1. Ti5Si3 (space group P63/mcm), Br trapped at a vacancy of Ti, the lowest of the inequivalent Ti sites, Br next to 5 Ti and 3 Si: DFT (r2SCAN) Br LVM energy (lowest of 3 modes, fixed host) 16 meV, Br vibrational energy ħω (middle of three modes, frozen host lattice) 27 meV, highest vibrational mode energy ħω of Br (host atoms fixed) 29 meV
2. SiH3SiH2* on TaSi2(10-12) (Si-terminated) with 15.7 F per nm² pre-adsorbed, surface cell area 1.53 nm²: rev-vdW-DF2 (remark: the surface itself rearranges; the layer rearranges into a lower form than its reference; an adsorbed state may be short-lived; the layer has a lower arrangement that the search missed; the search may have missed a lower arrangement of the layer; may include a further rebuilding of the surface) q_ads (Bader) 0.38 e, ΔΦ_ads -0.38 eV, highest harmonic vibrational frequency of the adsorbate 2198 cm^-1
3. extra hydrogen atom in an interstitial position near the boundary between HfO2/SiO2 and the (001) face of Si0.5Ge0.5 strained to match silicon, depth 1.3 Å into a-SiO2 above interface 1, the upper Si0.5Ge0.5(001) face, Si coordination 1 at charge +1 and 1 at charge -1: HISS (remark: one site in one model; a metastable level in HSE06; its rebonding leaves an atom further out short of a bond; not converged with the cell's size; the same calculation in HSE06 missed its lab check) ε(+1/0) − E_VBM, Si0.5Ge0.5 0.12 eV
4. aqueous-phase scission of the silicon–oxygen bond in SiF3-OSiH3 (a molecular model for SiO2) by HF, without additional explicit water molecules, etchant 1 mol L⁻¹, associative route: DLPNO-CCSD(T)/CBS//B3LYP-D4 plus ωB97M-V/SMD solvation (remark: this method missed its lab check; the change with temperature is unreliable) log₁₀(k_TST/s⁻¹) per bond (80 °C, [etchant] = 1 M) -5.0
5. hexagonal CW (space group P-6m2), free-standing (0001) slab, 1.28 nm thick,, conduction along [1-100] at 300 K, ordered array of 6.8 hydrogen adatoms per nm² on the upper face of 9 atomic layers ending in tungsten on both sides: DFT (r2SCAN) (remark: not checked against measurements) ballistic conductance divided by width (G_b/W) 6.43 G₀/nm, Sharvin conductance per unit area 0.390 ×10¹⁵ S/m², (G_bal/A)/(G_bal/A)_bulk 1.48, σ/σ_bulk (same constant τ) 1.24, ballistic conductance normalised by that of the bare film for the same transport direction 0.990
6. interstitial H near the interface of pseudomorphic Al0.5Ga0.5N on GaN(0001), 6.3 Å into the Al0.5Ga0.5N from interface 1, the Ga face, (0001), of GaN against Al0.5Ga0.5N, bonded to 1 Ga + 1 N at charge +1, bonded to 1 Al + 2 Ga at charge -1: hybrid DFT (HSE06) (remark: one site in one model; its depth differs with its charge) net magnetic moment (spin only) in charge state -1 0.00 μ_B, H–Al bond length, the shortest bond of the H atom, in charge state -1 1.767 angstrom, partial charge of the hydrogen atom from intrinsic atomic orbitals, charge state -1 -0.28 e
7. (001)-oriented polar orthorhombic HfO2 (space group Pca2_1) between short-circuited (110)-oriented tungsten electrodes, 8 cation planes thick, bcc W strained to fit the film, abrupt single-domain model, polarization counted from cubic fluorite, with 1 O removed for each outermost cation at its top interface, polarized toward the top interface: r²SCAN+rVV10 (remark: not checked against measurements) internal electric field along the film normal (positive along the polarization) -5.4 MV/cm
8. organosilicate glass (SiCOH) with CH3/Si = 1/3 (Si30C10O55H30 model), reaction Si-O + H2S → Si-SH + H-O of one molecule with one Si-O bond, bare site, one Si–O bond (1.63 Å, Si–O–Si angle 126°) chosen for a low-lying TS, with 4 O around the Si to be attacked and 2 Si around the leaving O: r²SCAN+rVV10 (remark: the glass is a bond-switching model) net Bader charge of the silicon atom under attack 3.26 e, Bader charge q(O) of the leaving atom -1.63 e
9. amorphous oxide with a metal composition of In:Ga:Zn = 2:1:3, O atom (neighbours Ga at 1.86 Å (which has 4 O), Zn at 2.00 Å (4 O), In at 2.17 Å (6 O), In at 2.57 Å (4 O); 3.58 Å from the defect) at an O vacancy holding one H (charge -1; as H on metal; the missing O was bonded to 1 In and 2 Zn; nearest metals Zn at 1.2 Å, In at 1.8 Å, Zn at 2.0 Å, Zn at 3.2 Å and Zn at 3.3 Å): HSE06 ΔSCF on r²SCAN geometries (remark: not checked against measurements; a learned potential made the glass; it may ionize in a larger cell; metals trap two of the electrons, and in HSE06 such forms are almost never as stable as charge +1; without the cell's charged background, about 0.2 eV higher per unit of positive charge) O 1s XPS binding energy shift vs. the mean over O atoms in the defect-free film -0.03 eV
10. ZrO2 (space group P21/c), baddeleyite structure, axes a < b < c, β = 99°, in shear on (110) along [00-1], other stresses relaxed: HSE06 on r²SCAN geometries (remark: on a coarse k-mesh that may miss the band edges) band gap at the r2SCAN maximum stress 5.26 eV
11. bare β-Si3N4(0001), F atom (in C2F2; bonded to C; F-C 1.34 Å) of reacted hexafluorobutadiene (split into C2F3 (on N and Si), C2F2 (on N and Si) and F (on Si)), coverage 0.67 per nm²: r²SCAN on r²SCAN+rVV10 geometries (remark: the surface is metastable, as it has a lower form; other products may be lower) ground-state partial charge on F from Bader analysis -0.66 e, final-state Bader charge of F, including the core-hole charge 0.06 e, gain in QTAIM electron population of the adsorbate due to the core hole (exaggerates the charge transfer) 0.38
12. the reaction cyclo[CCH2CHCHCH]* → cyclo[CCHCHCHCH]* + H* on Hf/N-terminated HfN(100): optB88-vdW//rev-vdW-DF2 (remark: the same calculation in rev-vdW-DF2 missed its lab check) barrier height from the adsorbed reactant to the transition state 0.74 eV
13. amorphous indium-zinc oxide (1:5 In:Zn), O atom (neighbours Zn at 1.90 Å (which has 4 O), Zn at 1.92 Å (4 O), Zn at 1.96 Å (4 O), In at 2.22 Å (5 O)), defect-free, melt-quenched sample 1, broadened by 1 eV, energy scale aligned to the experimental peak of ZnO: r²SCAN with half a core hole (remark: such values missed their lab check; a learned potential made the glass) leading-edge position of the O K-edge XAS at σ_abs = 0.25 Mb 532.21 eV, normalized first moment of the O K-edge XAS spectrum over 528–548 eV 538.82 eV, location of the 1st of 3 maxima in the O K-edge absorption cross-section 534.5 eV, O K-edge NEXAFS peak energy (2nd peak out of 3) 537.8 eV, E_peak (O K-edge absorption, peak 3 of 3) 545.6 eV
14. RuAl (space group Pm-3m), Si migration by the vacancy mechanism, starting from Si on Ru's site and a vacancy of Ru, whose lowest pair has Si moved to Al's site: DFT (r2SCAN) (remark: not checked against measurements; activation energies built on it missed their lab check) migration barrier in all three dimensions 2.31 eV, highest saddle-point energy for solute jumps, relative to the most stable solute–vacancy pair 2.31 eV
15. an adatom of Pd on free-standing monolayer 1T-SnSe2: hybrid DFT (HSE06) (remark: such sites, shapes and spins missed their lab check) vertical distance of Pd above the outermost atomic plane, charge +1 0.22 angstrom, net atomic charge of Pd from Bader analysis, charge state +1 0.00 e, total magnetic moment (spin only) in charge state 0 0.0 μ_B, nearest-neighbor Pd–Se distance in charge state 0 2.46 angstrom, vertical distance of Pd above the outermost atomic plane, charge 0 0.23 angstrom, net atomic charge of Pd from Bader analysis, charge state 0 -0.11 e
16. Au (space group Fm-3m), Re on Au's site next to a vacancy of Au, in the lowest form on its migration path: DFT (r2SCAN) (remark: the same calculation in PBEsol missed its lab check) P_min, lowest principal value of the elastic dipole tensor P_ij (P > 0 for expansion) -9.5 eV, intermediate principal elastic dipole component (sign convention: positive = expansive) -8.8 eV, elastic dipole tensor, max. principal value (> 0 for expansion) -8.8 eV